DFT results

RPBE + harmonic transition-state theory on rescaled r²SCAN geometries and vibrations gives N diffusing interstitially in trigonal Ta2C (tantalum hemicarbide) in No. 164 (fastest direction, in the (001) plane, at 1 bar N2, assuming a dilute solution and no compound formation) (remark: not checked against measurements; one saddle of the network is mostly a move of host atoms, with an assumed prefactor; beyond the dilute limit, so only a formal value) a log10 permeability in atoms/(m·s) at 100 °C of -5.0, a log10 permeability in atoms/(m·s) at 400 °C of 5.1 and a log10 permeability in atoms/(m·s) at 800 °C of 9.9.